r²SCAN gives trigonal Al1 O3 Sn1(11-20) in P-31m (7.5 Å slab) a mean distance to the closest neighbouring atom of 1.912 Å, a slab thickness between the outermost nuclei of 4.883 Å and a closest atom–atom distance of 1.819 Å.
r²SCAN gives orthorhombic Ge1 La1 Pt2(100) in Pnma (11.4 Å slab) a mean distance to the closest neighbouring atom of 2.636 Å, a slab thickness between the outermost nuclei of 9.876 Å and a closest atom–atom distance of 2.512 Å.